| formula | symmetry | system | functional | calculated energy band gap [eV] |
|---|---|---|---|---|
| Sn<sub>3</sub>TeSe<sub>3</sub>(100) | P2<sub>1</sub>/m, monoclinic | 8.8 Å film | SOGGA | 0.0 |
| Ga<sub>2</sub>In<sub>4</sub>SbP<sub>5</sub> | C2/m, monoclinic | - | LDA | 0.0 |
| Ir<sub>2</sub>Ti<sub>2</sub>Mg | - | (101)-oriented slab, about 11 Å thick (on the ordered crystal's own axes) | r2SCAN | 0.0 |
| Sr<sub>5</sub>Ba<sub>3</sub>S<sub>8</sub> | Amm2, orthorhombic | - | DSH | 3.5 |
| Al<sub>8</sub>Pt<sub>2</sub>Rh<sub>3</sub>Co | Cm, monoclinic | - | r2SCAN | 0.0 |
| Ga<sub>2</sub>Zn<sub>7</sub>Sc<sub>3</sub>(100) | C2/m, monoclinic | 8.5 Å film | HSEsol | 0.0 |
| PbS<sub>2</sub> | - | (010)-oriented slab, about 10 Å thick, with Sn for the outermost Pb | HSE06 | 1.0 |
| NiPd<sub>4</sub>Fe<sub>4</sub>(001) | I4/mmm, tetragonal | 3.6 Å film | PBEsol | 0.0 |
| (100)-oriented MgAg2SiTe4 surface | #121 | d_slab = 12.6 Å | HSE06 | 1.4 |
| CaGeO3 | R-3 | - | HSE06 | 5.7 |
| GaCuSr<sub>2</sub>(11-20) | R3m, rhombohedral | 6.5 Å film | HSE06 | 0.0 |
| VHf<sub>2</sub>C<sub>3</sub>(10-10) | P-3m1, trigonal | 5.5 Å film | HSE06 | 0.0 |
| TiZr<sub>3</sub>As<sub>4</sub>(11-20) | P3m1, trigonal | 9.3 Å film | MVS | 0.0 |
| Sc<sub>6</sub>SeS<sub>5</sub> | C2/m, monoclinic | - | HSE06 | 0.0 |
| Ba2Se3 | P-1 | (010) surface, 9.8 Å film | HSE06 | 2.6 |
| Sn<sub>2</sub>Zn<sub>2</sub>Sr(010) | P2<sub>1</sub>/m, monoclinic | 6.8 Å film | HSE06 | 0.0 |
| Zr<sub>2</sub>Ge(10-10) | P-62m, hexagonal | 6.4 Å film | SOGGA | 0.0 |
| Bi<sub>2</sub>S<sub>2</sub>Se(010) | Immm, orthorhombic | 5.5 Å film | N12-SX | 2.0 |
| Ru<sub>3</sub>Nb<sub>3</sub>GeSi<sub>2</sub> | P-62m, hexagonal | - | HSE06 | 0.0 |
| LiBC | P-6m2, hexagonal | - | HSEsol | 0.0 |
| SnGePb6 | P-42m | - | PBEsol | 0.0 |
| AgYSrSTe<sub>2</sub>(010) | Cmcm, orthorhombic | 21.4 Å film | r²SCAN+D3(BJ) | 1.4 |
| In<sub>2</sub>Ba<sub>3</sub>AsP<sub>3</sub> | Cm, monoclinic | - | LDA | 0.0 |
| Ga4SiO8 | C2/m | (001) surface, 22.6 Å film | r2SCAN | 1.8 |
| InB<sub>3</sub>N<sub>4</sub>(11-20) | P3m1, trigonal | 6.9 Å film | HSE12s | 1.2 |
| GaAl3BAs5 | R3m | (11-20) surface, 5.8 Å film | HSEsol | 0.4 |
| Cu2ZrTe3 | C2/m | (001) surface, 21.4 Å film | r²SCAN+D3(BJ) | 0.0 |
| AlGaSc<sub>3</sub>N<sub>5</sub>(010) | Imm2, orthorhombic | 8.8 Å film | HSE06 | 2.0 |
| TaTi<sub>2</sub>Si<sub>6</sub>(001) | C222, orthorhombic | 13.1 Å film | HSE03 | 0.0 |
| Al<sub>3</sub>AuSc<sub>2</sub>(10-10) | P6<sub>3</sub>/mmc, hexagonal | 13.9 Å film | HSE06 | 0.0 |
| Bi<sub>3</sub>Ir<sub>4</sub>AsS<sub>4</sub> | R3, rhombohedral | - | PBEsol | 0.6 |
| AlLiRb<sub>2</sub>F<sub>6</sub>(11-20) | P-3m1, trigonal | 11.7 Å film | HLE16 | 7.2 |